Q: What does LAK on r2SCAN geometries give for a Ga atom (bonded to 4 O; 3.01 Å from the defect) at an O vacancy holding one H (charge +1; as H on metal; the missing O was bonded to 2 In and 1 Ga; nearest metals Ga at 1.9 Å, In at 2.1 Å, In at 2.5 Å, Ga at 3.5 Å and In at 3.5 Å) in non-crystalline InGaZnO4 formed by cooling at 270 kelvin per picosecond (remark: such values missed their lab check; a learned potential made the glass)?
A: The quadrupole coupling C_Q of ⁷¹Ga is 19.6 MHz.